Simulation summary

Crystal	Symmetry	Functional	Density [g/cm^3]	Mean nearest-neighbor separation [Å]	Cell length a [Å]	c [Å]	Average bond length from Zr to its 6 closest atoms [Å]	Average bond length from Hf to its 6 closest atoms [Å]
ordered Hf0.25Zr0.75Se2	R-3m	r2SCAN+D3(BJ)	5.748	2.674	7.558	18.99	2.689	2.665